- Sb₂O₅ (C2/c), element: O: r²SCAN, with a core hole mean O 1s core-level binding energy from core-hole calculations 528.46 eV, range of O 1s core-level binding energies across sites 0.91 eV